Crystal & Symmetry & Method & Result \\
\hline
WRePt & Ama2 & r2SCAN & ΔHf -0.1 eV per atom \\
KPd2Si2 & I4/mmm & r2SCAN & average volume per atom 19 Å^3/atom \\
RbMoAsO6 & #46 & r2SCAN & net spin moment 0.0 μB/atom \\
Rb2KNaO2 & #72 & r²SCAN+rVV10 & ΔHf -1.2 eV per atom \\